When the gas-phase reaction Hf(tBu)Cl3 → HfCl3 + tBu is calculated with PBE0-D3(BJ), the Hf-C distance to the leaving ligand in the reactant is 2.174 Å, the total Wiberg-Mayer bond order to the leaving ligand is 0.83, the relaxed force constant of the bond that breaks is 205 N/m, the Bader charge on the leaving ligand in the reactant is -0.44 e and the electronic dissociation energy to unrelaxed fragments is 322 kJ/mol. When the gas-phase reaction Hf(NMe2)4(CO) → Hf(NMe2)4 + CO is calculated with PBE0-D3(BJ), the Hf-C distance to the leaving ligand in the reactant is 2.548 Å, the total Wiberg-Mayer bond order to the leaving ligand is 0.28, the relaxed force constant of the bond that breaks is 30 N/m, the Bader charge on the leaving ligand in the reactant is -0.09 e and the electronic dissociation energy to unrelaxed fragments is 39 kJ/mol. We ran PBE0-D3(BJ) on the gas-phase reaction HfPh(NMe2)3 → Hf(NMe2)3 + Ph and found that its Hf-C distance to the leaving ligand in the reactant is 2.244 Å, its total Wiberg-Mayer bond order to the leaving ligand is 0.73, its relaxed force constant of the bond that breaks is 185 N/m, its Bader charge on the leaving ligand in the reactant is -0.63 e and its electronic dissociation energy to unrelaxed fragments is 400 kJ/mol. We ran PBE0-D3(BJ) on the gas-phase reaction HfCl4(CO) → HfCl4 + CO and found that its Hf-C distance to the leaving ligand in the reactant is 2.542 Å, its total Wiberg-Mayer bond order to the leaving ligand is 0.30, its relaxed force constant of the bond that breaks is 40 N/m, its Bader charge on the leaving ligand in the reactant is 0.01 e and its electronic dissociation energy to unrelaxed fragments is 46 kJ/mol. We ran PBE0-D3(BJ) on the gas-phase reaction Hf(iPr)4 → Hf(iPr)3 + iPr and found that its Hf-C distance to the leaving ligand in the reactant is 2.214 Å, its total Wiberg-Mayer bond order to the leaving ligand is 0.82, its relaxed force constant of the bond that breaks is 179 N/m, its Bader charge on the leaving ligand in the reactant is -0.56 e and its electronic dissociation energy to unrelaxed fragments is 347 kJ/mol. We ran PBE0-D3(BJ) on the gas-phase reaction HfCpMe3 → HfCpMe2 + Me and found that its Hf-C distance to the leaving ligand in the reactant is 2.213 Å, its total Wiberg-Mayer bond order to the leaving ligand is 0.84, its relaxed force constant of the bond that breaks is 187 N/m, its Bader charge on the leaving ligand in the reactant is -0.58 e and its electronic dissociation energy to unrelaxed fragments is 384 kJ/mol. We ran PBE0-D3(BJ) on the gas-phase reaction Hf(vinyl)4 → Hf(vinyl)3 + vinyl and found that its Hf-C distance to the leaving ligand in the reactant is 2.177 Å, its total Wiberg-Mayer bond order to the leaving ligand is 0.85, its relaxed force constant of the bond that breaks is 182 N/m, its Bader charge on the leaving ligand in the reactant is -0.57 e and its electronic dissociation energy to unrelaxed fragments is 402 kJ/mol. When the gas-phase reaction Hf(CH2SiMe3)(NMe2)3 → Hf(NMe2)3 + CH2SiMe3 is calculated with PBE0-D3(BJ), the Hf-C distance to the leaving ligand in the reactant is 2.238 Å, the total Wiberg-Mayer bond order to the leaving ligand is 0.75, the relaxed force constant of the bond that breaks is 171 N/m, the Bader charge on the leaving ligand in the reactant is -0.62 e and the electronic dissociation energy to unrelaxed fragments is 396 kJ/mol.